First-principles data

Calculations on the band of the Si-O stretch of OH bonded to Si (mixed with the bend of OH bonded to Si; motion of the slab's own bonds; the higher in wavenumber of 2 such; one mode per cell) at the reacting site after the step O-H* + O-MoCl4* → (O)2MoCl3* + HCl (earlier: MoCl5 binds at O-H and loses Cl as HCl) on amorphous SiO2 surface with 4.1 OH groups per nm² (cell covering 1.5 square nanometres) with DFT (PBEsol) (remark: not checked against measurements; one small patch, and a learned potential made the glass; another conformer than in r2SCAN+rVV10; the product may have lower forms) yield an infrared intensity (per cell, field normal to the surface) of 49 km/mol.